Computed values

Calculations on a Pd<sub>6</sub>Ca<sub>2</sub>Sb(100) slab in C2/m (14.2-Å-thick slab) with DFT-PBEsol yield a density of states within about 0.2 eV of the Fermi level of 0.457 states/eV per atom.
With r2SCAN+D3(BJ)-ATM, we obtain for Al substituting for Zn (site 2 of 6) in MgZn6O7 in R3m (4.17% Al) a computed gap between filled and empty levels of 0.000 eV.
With PBEsol+D3(BJ), we obtain for a TeO<sub>2</sub>(010) slab in Fdd2 (7.9-Å-thick slab) an electron affinity of 2.32 eV.
Calculations on a (001) film of CsF2 (about 11 Å thick, with Br for the outermost F) with v2-sregTM yield a computed band gap of 0.00 eV.
With DFT-HSE06, we obtain for an AlCsH<sub>2</sub>(100) slab in Cmcm (11.9-Å-thick slab) an ionization energy of 2.29 eV.
With DFT-HSE06, we obtain for a Na<sub>5</sub>BrI<sub>4</sub>(110) slab in I4/mmm (12.7-Å-thick slab) a computed band gap of 4.77 eV.
With DFT-HSE06, we obtain for CaSrS<sub>2</sub> in I4<sub>1</sub>/amd a computed band gap of 3.45 eV.
Calculations on a CdPb<sub>2</sub>SeTe<sub>2</sub>(11-20) slab in P3m1 (6.6-Å-thick slab) with DFT-HSE06 yield a computed smallest direct gap of 1.356 eV.
With r2SCAN+D4, we obtain for a neutral Hg-on-I antisite in a sheet of HgGaTeI (36-atom cell) (remark: doubtful) a work function of 3.82 eV.
Calculations on Rh substituting for Si in ThSi2-type YSi2 in I41/amd (1 in 20) with r2SCAN+SOC (remark: doubtful: it includes the strain energy of another functional's geometry) yield a substitution energy of -3.12 eV.
With DFT-r2SCAN, we obtain for SrAg5Al7 in Imm2 a formation energy of -0.15 eV/atom.
With r2SCAN+D3(BJ)-ATM, we obtain for the (100) surface of Zr2TiGa2 in P4/mbm (3.5 Å film) a density of states within about 0.2 eV of the Fermi level of 0.789 states/eV per atom, a spin polarisation near the Fermi level of -2.26 % and a largest spin moment on one atom of 1.643 μB.
Calculations on a neutral Co vacancy in YCo2Si2 in I4/mmm (25-atom cell, from the pure elements) with DFT-HSE06 (remark: doubtful: it includes the strain energy of another functional's geometry) yield a formation energy of 1.74 eV.
Calculations on a neutral hafnium monovacancy in VTaHfC<sub>2</sub> in R3m (35-atom host supercell, chemical potentials taken from the elemental phases) with DFT-PBEsol yield a formation energy of 5.21 eV.
Calculations on PbAl<sub>23</sub>Ru<sub>4</sub> in Cm with DFT-r2SCAN yield a lattice constant a of 9.951 Å, a lattice constant b of 17.96 Å and a lattice constant c of 6.620 Å.
Calculations on the (100) surface of AgZn2BO4 in I-42m (7.1 Å film) with DFT-r2SCAN yield an electron affinity of 5.58 eV.
With DFT-r2SCAN, we obtain for Al<sub>3</sub>W in Fmmm a lattice constant a of 5.390 Å, a lattice constant b of 5.388 Å, a lattice constant c of 8.223 Å, a density of 7.364 g/cm³, a mean distance to the nearest neighbour of 2.694 Å and a mean distance from W to its 12 nearest neighbours of 2.767 Å.
With DFT-HSE06, we obtain for a CuAu<sub>2</sub>(001) slab in I4/mmm (17.2-Å-thick slab) (remark: doubtful: it includes the strain energy of another functional's geometry) a surface energy of 0.75 J/m2.
Calculations on an orthorhombic RhGe(001) slab (12.9-Å-thick slab) with optB88-vdW yield a work function of 4.57 eV.
With DFT-HSE06, we obtain for Cu<sub>2</sub>GeTe<sub>3</sub> in Cc (remark: doubtful: the average over energy may be far from the value at the Fermi level itself, and can even change the other way) a density of states within about 0.4 eV of the Fermi level of 0.061 states/eV per atom.
Calculations on a (001) film of Mg4PdBi (about 10 Å thick (on the ordered crystal's own axes), with Zn for the outermost Mg) with HISS+SOC yield a work function of 3.85 eV.
Calculations on a neutral platinum monovacancy (site 2 of 3) in Pt<sub>3</sub>IrGe<sub>4</sub> in Pm (32-atom host supercell, chemical potentials taken from the elemental phases) with PET-OMAD-S (machine-learned potential) yield a formation energy of 1.43 eV.
Calculations on a substitutional germanium impurity at the tin site in SnPbMgS<sub>3</sub> in P3m1 (1/4 substitution) with DFT-r2SCAN yield a computed widest gap near the Fermi level of 0.485 eV and a computed gap between filled and empty levels of 0.485 eV.
With rev-vdW-DF2, we obtain for a (0001) film of NbRu3 (about 9 Å thick, with Pt for the outermost Ru) (remark: doubtful) a density of states within about 0.2 eV of the Fermi level of 0.726 states/eV per atom.
With r2SCAN+D3(BJ)-ATM, we obtain for a substitutional gold impurity at the copper site in CuBi<sub>2</sub>O<sub>4</sub> in I4/mmm (1/5 substitution) a substitution energy of 1.12 eV.
Calculations on a substitutional strontium impurity at the calcium site in PdCaF<sub>4</sub> in I4/mcm (1/4 substitution) with DFT-r2SCAN yield a lattice constant a of 5.607 Å, a lattice constant c of 10.55 Å, a mean distance from the doped site to its 8 nearest neighbours of 2.481 Å and a change in volume per atom of 3.081 %.
With DFT-PBEsol, we obtain for the Zn_Ag defect in TbAgCu₄ in F-43m (site fraction 1/4) a density of states within about 0.4 eV of the Fermi level of 1.479 states/eV per atom, a spin polarisation near the Fermi level of -69.29 %, a net spin moment of the cell of 23.9 μB and a largest spin moment on one atom of 5.923 μB.
With DFT-PBEsol, we obtain for an AlInPSb(001) slab in P2<sub>1</sub>/m (9.7-Å-thick slab) a surface energy of 0.38 J/m2.
Calculations on a substitutional lead impurity at the magnesium site in Fe<sub>2</sub>Mg in Fd-3m (1/8 substitution) with DFT-HSE06 yield a density of states within about 0.4 eV of the Fermi level of 0.436 states/eV per atom, a spin polarisation near the Fermi level of -45.20 %, a net spin moment of the cell of 41.66 μB and a largest spin moment on one atom of 2.878 μB.
Calculations on a substitutional lanthanum impurity at the barium site in Zn<sub>3</sub>MgBa<sub>2</sub>Si<sub>4</sub> in P-4m2 (1/8 substitution) with DFT-r2SCAN yield a substitution energy of -0.95 eV.
With SOGGA, we obtain for SnHfMn<sub>2</sub>O<sub>6</sub> in R3 a largest spin moment on one atom of 4.372 μB.
With MS-B86bl, we obtain for a substitutional sulfur impurity at the nitrogen site (next to 3 Al and 3 Y) in Al<sub>2</sub>Sc<sub>2</sub>Y<sub>3</sub>N<sub>7</sub> in C2/m (1/21 substitution) (remark: doubtful: it includes the strain energy of another functional's geometry) a substitution energy of 0.11 eV.